Compound & Space group & System & Functional & Result \\
\hline
Ga2Al2PAs3 & Fmm2, #42 & (001)-plane biaxial strain: +1.5%, cell clamped out of plane & DFT (PBEsol) & lowest optical phonon at the zone centre (negative if imaginary) 89.41 cm⁻¹ \\
Sc6As2PSe3 & C2/m, #12 & - & AM05 & volume 20 Å³ per atom \\
Rb2CaCl2I2 & I4/mmm, #139 & - & PET-MAD-S 1.6 (machine-learned potential) & volume 38 Å³ per atom \\
MoNiSi & Imma, #74 & - & DFT (PBEsol) & volume 12 Å³ per atom \\